Computed values

cubic Al1 Ga1 Pd2 in Fm-3m, wavelength: 633, thickness: 10 by PBEsol → minimum ħω_p over polarizations 7.89 eV, middle principal plasma frequency normalised by the highest 1, reflectance (633 nm) 57 %, localized surface plasmon resonance quality factor −ε$_1$/ε$_2$ at 633 nm 0.98, lightness L* 67, CIE a* 16
orthorhombic In2 S3 in Pbcn by r2SCAN+rVV10 → formation energy per atom -0.74 eV per atom [measured: In2 S3 (I41/amd): formation enthalpy -0.7371 eV/atom (298 K)]